ZrSiSe4 (P21/c) by r2SCAN+rVV10 => ΔEf -1.03 eV per atom
AuScO (Pbam) by r2SCAN+rVV10 => ΔEf -2.39 eV per atom
Cu2Ru2O5 (Pna21) by r2SCAN meta-GGA => ΔEf -0.80 eV per atom
Fe₂Ru₃RhSn₂ (I-42d) by r2SCAN meta-GGA => ΔEf -0.20 eV per atom
Sc4CS5 (P-1) by r2SCAN meta-GGA => ΔEf -1.89 eV per atom
SrGePN₃ (P2₁/c) by r2SCAN meta-GGA => ΔEf -0.73 eV per atom
TiCrAs (P-62m) by DFT (PBEsol) => ΔEf -0.66 eV per atom
InGa₃S₆ (P-31m) by r2SCAN+rVV10 => ΔEf -0.78 eV per atom
Ti₃AuSb₅ (P-1) by r2SCAN+rVV10 => ΔEf -0.40 eV per atom
Cr₂SiOSe₄ (C2/m) by r2SCAN+rVV10 => ΔEf -1.11 eV per atom
PtSi₂As₄ (P-3) by r2SCAN+rVV10 => ΔEf -0.30 eV per atom
Ge₃MoN₃ (P-3m1) by r2SCAN meta-GGA => ΔEf -0.17 eV per atom
SrZrNSF (Pmmn) by r2SCAN meta-GGA => ΔEf -2.74 eV per atom
NbMnSi (Pnma) by r2SCAN meta-GGA => ΔEf -0.61 eV per atom
SrIn2Ge2As2 (R-3m) by r2SCAN+rVV10 => ΔEf -0.55 eV per atom
YAg2ScO4 (R-3m) by r2SCAN meta-GGA => ΔEf -2.31 eV per atom
Na₆Cd₂O₂(O₂)₃ (R3m) by r2SCAN+rVV10 => ΔEf -1.19 eV per atom
Mg₄TiN₄ (P-1) by r2SCAN meta-GGA => ΔEf -1.17 eV per atom
Y₂HfH₇ (P-3m1) by r2SCAN meta-GGA => ΔEf -0.65 eV per atom
MgSbTe (P3m1) by r2SCAN+rVV10 => ΔEf -0.65 eV per atom
Ru₃S₅F₂ (R-3) by r2SCAN+rVV10 => ΔEf -0.94 eV per atom
MnAlSi (Pnma) by r2SCAN meta-GGA => ΔEf -0.25 eV per atom
ZrTi₂Ni₃As (Pmmn) by r2SCAN meta-GGA => ΔEf -0.68 eV per atom
AlVBO5 (Pnnm) by r2SCAN+U => ΔEf -2.75 eV per atom
MgGe₂Se₅ (P-1) by r2SCAN+rVV10 => ΔEf -0.52 eV per atom
Ni2O3 (Ia-3) by r2SCAN+U => ΔEf -0.92 eV per atom [observed: Ni2O3 (phase not stated): formation enthalpy = -489.5 kJ/mol]
RhSiSe3Cl (P21/m) by r2SCAN+rVV10 => ΔEf -0.69 eV per atom
iron diselenide (P-42₁m) by r2SCAN meta-GGA => ΔEf -0.15 eV per atom [observed: FeSe2 (phase not stated): formation enthalpy = -108.7 kJ/mol, or -0.3755 eV/atom (298.15 K, derived from measured decomposition enthalpy at 857 K, decomposition calorimetry)]
LaAu₂InO₄ (P2/c) by r2SCAN meta-GGA => ΔEf -1.64 eV per atom
Al₂C (P-3) by r2SCAN meta-GGA => ΔEf -0.12 eV per atom
CaMg₄Te₅ (C2/m) by r2SCAN+rVV10 => ΔEf -1.17 eV per atom
zinc germanium nitride (P-4m2) by r2SCAN meta-GGA => ΔEf -0.29 eV per atom